First-principles data

## the reaction Rh(CH3)F5* + H* → RhF5* + CH4* on Rh(111)
optB88-vdW//rev-vdW-DF2 results
remark: this method puts whole depositions too far uphill
reaction energy (each species adsorbed separately): -0.56 eV

## clean monoclinic ZrO2(-111) surface, reaction Zr* + TiF4(g) → [1 Ti in Zr's place]* + ZrF4(g) at a top Zr atom (originally bonded to 6 O), periodic surface cell, 1.33 nm² in area
rev-vdW-DF2//r²SCAN+rVV10 results
remark: not checked against measurements
reaction energy of the conversion: 0.69 eV